We ran DFT-r2SCAN on an O vacancy–H complex in the interface region of Al2O3 on the As-terminated (001) surface of In0.5Ga0.5As (located 1.8 Å into the amorphous Al2O3 film from interface 1, the upper As-terminated (001) In0.5Ga0.5As surface) (remark: one site in one model; shallow levels aren't counted) and found that its stable charge across the gap of In0.5Ga0.5As is 1 e.